Simulation summary

NaBa4B3N6 (Im-3m, #229) / r2SCAN / net spin moment: 0.00 μB/atom
sodium bismuth sulfide (NaBiS2) (C2/c, #15) / r²SCAN+rVV10 / net spin moment: 0.00 μB/atom
MnAs2O4 (I-4, #82) / r²SCAN+U / net spin moment: 0.00 μB/atom
Ba2ZnSb2 (Ibam, #72) / r2SCAN / net spin moment: 0.00 μB/atom
RbMnCl4 (R-3) / r2SCAN / net spin moment: 0.67 μB/atom
LaIr2Si (I41/amd, #141) / PBE / net spin moment: 0.00 μB/atom
Lu3TaO4N2 (P1, #1) / HSE06 / net spin moment: 0.00 μB/atom
KAs4O6Cl (P6/mmm) / PBE / net spin moment: 0.00 μB/atom
hexagonal silver oxide (P-3m1, #164) / r²SCAN+D4 (remark: the magnetic order is undecided) / net spin moment: 0.12 μB/atom
BaCd2V2O8 (P-3) / r2SCAN / net spin moment: 0.00 μB/atom
calcium azide (Ca(N3)2) (Fddd, #70) / r2SCAN / net spin moment: 0.00 μB/atom
Na2BaCdBi2 (Pmc21) / r²SCAN+rVV10 / net spin moment: 0.00 μB/atom
Li2ZnBO2(BO3) (Cmc21, #36) / r2SCAN / net spin moment: 0.00 μB/atom
ZrNi2Si3 (I4/mmm) / r2SCAN / net spin moment: 0.00 μB/atom
NaGdF4 (I41/amd) / PBE / net spin moment: 0.00 μB/atom
YCCl (C2/m, #12) / PBE / net spin moment: 0.00 μB/atom
Cs2AuAs (Cmcm) / r2SCAN / net spin moment: 0.00 μB/atom
Cs3PaO4 (Amm2, #38) / r2SCAN / net spin moment: 0.00 μB/atom
strontium magnesium molybdate (Sr2MgMoO6) (I4/m, #87) / r²SCAN+rVV10 / net spin moment: 0.00 μB/atom
La2LuAlO6 (C2/m, #12) / r2SCAN / net spin moment: 0.00 μB/atom
AgCl3 (R-3c) / PBE / net spin moment: 0.00 μB/atom
KGd4O2N3 (R-3m, #166) / r2SCAN (remark: the magnetic order is undecided) / net spin moment: 2.80 μB/atom
Cr7Se8 (C2/m, #12) / PBE / net spin moment: 0.26 μB/atom
Ca2Sc3Ge2Si2 (P21/c, #14) / PBE / net spin moment: 0.05 μB/atom
MnGeF7 (P21, #4) / r²SCAN+U+rVV10 (remark: the magnetic order is undecided) / net spin moment: 0.44 μB/atom
Nb2InB2 (P4/mbm, #127) / r2SCAN / net spin moment: 0.00 μB/atom
NaGa2H7 (R-3c, #167) / r2SCAN / net spin moment: 0.00 μB/atom
HfTi2Ni9 (P63/mmc, #194) / PBEsol / net spin moment: 0.00 μB/atom
Ni2Ta5Se12 (C2/m, #12) / r²SCAN+rVV10 / net spin moment: 0.00 μB/atom
Cs2Cr3ThO12 (R32, #155) / PBEsol / net spin moment: 0.00 μB/atom
SmTlPb2 (I4/mmm) / r2SCAN (remark: 4f moments left out) / net spin moment: 0.00 μB/atom
Zr2Ni2InSb (P-4m2) / PBE / net spin moment: 0.00 μB/atom